{"compound": "Zn3S2Se", "space_group": "I-4m2", "system": "-1.5% biaxial strain in the (001) plane", "method": "r²SCAN", "V/N [A^3/atom]": 20.3}